First-principles data

Formula  Case  Method  Remark  Result
bare W(110)  C atom (in C5H5Co; bonded to H, 2 C and Co; one of 5 alike) of the adsorbed product of the step CoCp2 → Co(C5H5)* + C5H5*, coverage 0.88 per nm²  RPBE ΔSCF on r2SCAN+rVV10 geometries  not checked against measurements; the product may have lower forms  E_B(C 1s) + Φ(adsorbate-free surface) − E_B(C 1s of C bonded to 4 H in gas-phase CH4) -1.68 eV
(0001)-oriented α-Al2O3 with its surface hydroxylated to 15.3 bridging OH per nm²  C atom (in a molecule with no bond to the surface; bonded to 3 H and N; one of 4 alike) of intact adsorbed Mo(NtBu)2(NMe2)2, adsorbate coverage of 0.73 per nm²  r2SCAN ΔSCF on r2SCAN+rVV10 geometries  not checked against measurements  C 1s CLS vs. C bonded to 3 H and N in gaseous Mo(N-t-Bu)2(NMe2)2 -0.87 eV; initial-state part of the C 1s shift (relative to C bonded to 3 H and N in gaseous Mo(NtBu)2(NMe2)2) -0.06 eV; final-state (screening) part of the C 1s shift (relative to C bonded to 3 H and N in gaseous Mo(NtBu)2(NMe2)2) -0.81 eV
α-cristobalite SiO2(101) with 4.9 single silanols per nm²  C atom (in C10H26MoN3O; bonded to 3 H and C; one of 6 alike) of the adsorbed product of the step O-Mo(NtBu)2(NMe2)* + H2O → O-Mo(NtBu)(NHtBu)(NMe2)(OH)* (earlier: Mo(NtBu)2(NMe2)2 binds at O-H and loses NMe2 as HNMe2), coverage 0.61 per nm²  r2SCAN ΔSCF on r2SCAN+rVV10 geometries  not checked against measurements; the product may have lower forms  core-level C 1s binding-energy shift (relative to C bonded to 3 H and C in gaseous Mo(NtBu)2(NMe2)2) 0.61 eV; initial-state part of the C 1s shift (relative to C bonded to 3 H and C in gaseous Mo(NtBu)2(NMe2)2) 0.96 eV; final-state (screening) part of the C 1s shift (relative to C bonded to 3 H and C in gaseous Mo(NtBu)2(NMe2)2) -0.35 eV
bare TiO2 anatase (101) surface  C atom (bonded to O and 2 C, and to O of the surface) of intact adsorbed hexafluoroacetylacetone (enol), adsorbate coverage of 0.86 per nm²  PBEsol ΔSCF on r2SCAN+rVV10 geometries  not checked against measurements; at best metastable, as a reacted form is lower  C 1s ΔBE (ref. C in gas-phase hfacH, bonded to O and 2 C, bonds to non-H atoms 1.31, 1.36 and 1.52 Å) -0.39 eV